formula & symmetry & method & abs. cross section per particle volume (small sphere in water, 400–700 nm) [μm²/μm³] & abs. cross section per particle volume (small sphere in water, 700–1350 nm) [μm²/μm³] \\
\hline
Sr2PdZn4Ga3 & No. 115 & r2SCAN meta-GGA & 21 & 5.1 \\
Ti6WRh5 & No. 65 & r2SCAN meta-GGA & 11 & 4.6 \\
Ti2MnFeIr2Al2 & No. 115 & r2SCAN meta-GGA & 9.2 & 5.5 \\
Ba2Au3ZnBi4 & P-4m2 & r2SCAN+rVV10 & 16 & 5.9 \\
Y4Ni3Sn & No. 25 & r2SCAN meta-GGA & 21 & 5.5 \\
La3Ga4Ge4 & Immm & r2SCAN meta-GGA & 15 & 4.4 \\
LaCoAl & No. 12 & r2SCAN meta-GGA & 13 & 5.5 \\
SrIr2GeSi & P4/nmm & r2SCAN meta-GGA & 21 & 5.4 \\
YbFe4Al8 & No. 139 & r2SCAN meta-GGA & 15 & 5.7 \\
SrMg2Au2Ga2 & No. 166 & r2SCAN meta-GGA & 25 & 7.1 \\
ScAg7Zn5 & No. 44 & r2SCAN meta-GGA & 20 & 2.9 \\
Sc3Au2In3 & No. 189 & r2SCAN meta-GGA & 17 & 4.7 \\
TiAlSi & No. 63 & r2SCAN meta-GGA & 12 & 4.9 \\
LuFe2 & No. 194 & r2SCAN meta-GGA & 15 & 5.3 \\
Ni8Pt & No. 139 & r2SCAN meta-GGA & 13 & 3.3 \\
Ir2InB2 & No. 139 & r2SCAN meta-GGA & 9.5 & 6.2 \\
Mg8Cu2Zn & Immm & r2SCAN meta-GGA & 8.0 & 3.2 \\
Ti5RhPt2 & No. 115 & r2SCAN meta-GGA & 12 & 4.1 \\
Ca5Pd6Si6 & No. 229 & r2SCAN meta-GGA & 18 & 11 \\
ordered LaIr2Sb1.5As0.5 & No. 115 & r2SCAN meta-GGA & 15 & 6.2 \\
HfPd9Zn2 & No. 123 & r2SCAN meta-GGA & 12 & 6.2 \\
V3Mn & No. 166 & r2SCAN meta-GGA & 9.6 & 3.2 \\
Li3Mg13 & Amm2 & r2SCAN meta-GGA & 5.9 & 1.5 \\
Ca6Zn5Al & No. 65 & r2SCAN meta-GGA & 29 & 7.9 \\